First-principles data

Calculations on La on Ti's site in a stack of amorphous HfO2 and amorphous SiO2 between TiN(001) electrodes with 1.7 more O per nm² (0.6 Å from the electrode's outer plane at interface 1 (with the amorphous HfO2), at a site bonded to 5 N + 1 O, 8.6×10¹³ per cm²) with HSE06 hybrid DFT (remark: one site in one model) yield a Bader charge on La of 1.85 e.